Computed values

Calculations on a surface O atom (bonded to 3 Hf, and to Zr of the adsorbate; 1.4 Å below the adsorbate-free surface's top heavy atom) beside the adsorbed product of the step O-H* + Zr(NMe2)4 → O-Zr(NMe2)3* + HNMe2 on hydroxylated monoclinic HfO2(-111), with 2.3 terminal OH, 2.3 bridging OH and 2.3 H2O per nm² (coverage 0.76 per nm²) with r2SCAN on r2SCAN+rVV10 geometries (remark: the product may have lower forms) yield a Bader charge on O in the ground state of -1.37 e and an O Bader charge (core-hole state, incl. hole charge) of -0.83 e.

Calculations on a surface O atom (bonded to H and 2 Al; donating an H bond to O; 3.4 Å below the adsorbate-free surface's top heavy atom) beside intact adsorbed Hf(MeCp)2Me(OMe) on amorphous Al2O3 with 7.2 OH groups/nm² (surface coverage 0.45 nm⁻²) with r2SCAN on r2SCAN+rVV10 geometries (remark: one small patch, and a learned potential made the glass; the surface is metastable, as it has a lower form; a bond of the surface opens) yield a Bader charge on O in the ground state of -1.55 e and an O Bader charge (core-hole state, incl. hole charge) of -0.91 e.

With r²SCAN, we obtain for the Hf-Hf pair (Hf(La)–Hf(La)) in hexagonal La2O3 [P-3m1] (defect charge 0, O site with CN = 4, host d(O–La) = 2.37–2.45 Å) a q_Bader(O) for one atom 1.3 Å from the defect center of -1.36 e, a q_Bader(O) for one atom 1.6 Å from the defect center of -1.38 e, an average partial charge from Bader analysis of 2 oxygen atoms 2.7 Å away from the defect center of -1.38 e, an average partial charge from Bader analysis of 2 lanthanum atoms 2.8 Å away from the defect center of 2.10 e, an average partial charge from Bader analysis of 2 oxygen atoms 3.1 Å away from the defect center of -1.37 e and an average partial charge from Bader analysis of 2 oxygen atoms 3.6 Å away from the defect center of -1.40 e.

With r2SCAN on r2SCAN+rVV10 geometries, we obtain for an O atom (in C4H12NO3Si; bonded to O and Si) of the adsorbed product of the step O-SiH2(NHtBu)* + O3 → O-SiH(NHtBu)(OOOH)* (earlier: SiH2(NHtBu)2 binds at O-H and loses NHtBu as tBuNH2) on α-cristobalite SiO2(101) with 4.9 Q³ silanols/nm² (surface coverage 0.61 nm⁻²) (remark: the product may have lower forms; less sure, as electrons probably drifted into a level that the hole pulls down) an O Bader charge (core-hole state, incl. hole charge) of -0.45 e and a number of electrons gained by the adsorbate on core-hole formation from Bader analysis, which overestimates the charge transfer of 0.12.

Calculations on a surface O atom (bonded to 2 Zr, and to Si of the adsorbate; accepting an H bond from O; 0.1 Å below the adsorbate-free surface's top heavy atom) beside reacted SiMe3Cl (split into C3H9Si (on O) and Cl (on Zr)) on hydroxylated monoclinic ZrO2(001), with 7.5 bridging OH per nm² (coverage 0.93 per nm²) with r2SCAN on r2SCAN+rVV10 geometries (remark: other products may be lower) yield a Bader charge on O in the ground state of -1.49 e and an O Bader charge (core-hole state, incl. hole charge) of -0.90 e.